Crystal  Theory  Result
ZnF$_{2}$(100) grown on tetragonal BaTiO$_{3}$(110)  r2SCAN+rVV10 with HSE06 band edges  valence-band offset (ZnF$_{2}$ minus BaTiO$_{3}$) -2.11 eV; conduction-band offset (ZnF$_{2}$ minus BaTiO$_{3}$) 0.76 eV
I4/mmm Sr2ZnN2(001) on P-3m1 ZrS2(0001)  r2SCAN+rVV10  ideal work of separation (W$_{sep}$) 0.99 J/m²; closest atomic contact across the interface 2.99 Å; interfacial dipole -3.90 eV